PBEsol predicts that a (0001)-oriented surface of Al4Rh3 in R-3m (13.4 Å thick) has a calculated energy gap of 0.00 eV.
HISS predicts that a (100)-oriented surface of ordered In0.6Ga0.2Al0.2Sb in Imm2 (9.0 Å thick) has a calculated energy gap of 1.36 eV.
HSE06 predicts that Ga2AsSb in Pmn21 has a calculated energy gap of 0.61 eV. Experimentally, GaAs0.5Sb0.5 (alloy, F-43m) has a band gap of 0.81 eV.
PBEsol+DMFT predicts that SiCo3Ge2 in P6/mmm has a calculated energy gap of 0.00 eV.
SOGGA gives GaZnRu2Sc4 in R-3m a calculated energy gap of 0.00 eV.
HSE06 gives a (010)-oriented surface of ordered Mg0.5Zn0.5S in Pnma (7.3 Å thick) (remark: doubtful: the cells may differ in a second way, such as a distortion that only some of them made, so their differences needn't come from the stated change) a calculated energy gap of 3.92 eV.
r2SCAN+D3(BJ) gives CaOBr in C2/m a calculated energy gap of 3.40 eV.
HSE06 gives a (010)-oriented surface of AlZn5Y6 in Cmmm (7.5 Å thick) a calculated energy gap of 0.00 eV.
r2SCAN gives AlAu2Y3 in P4/mmm a calculated energy gap of 0.00 eV.
LDA predicts that Cr2As in P4/nmm (remark: doubtful) has a calculated energy gap of 0.00 eV.
HSE06 gives a (110)-oriented surface of SnCu2S2Se in Cmc2_1 (5.8 Å thick) a calculated energy gap of 1.51 eV.
HSE06 gives MoW2SiC4 in P3m1 a calculated energy gap of 0.00 eV.
HSE06 predicts that the (10-10) surface of CuGe in P63/mmc (13.1 Å film) has a calculated energy gap of 0.00 eV.
LDA predicts that the (100) surface of SnGe2Se2Te in Cmc21 (8.7 Å film) has a calculated energy gap of 0.87 eV.
HSE06 gives a (110) film of PdAuIn2 (about 12 Å thick, with Sb for the outermost In) a calculated energy gap of 0.00 eV.
WC gives a (110)-oriented surface of CdSiSb2 in I-42d (6.7 Å thick) (remark: doubtful: the gap is so narrow that the bands may be crossed or inverted) a calculated energy gap of 0.14 eV.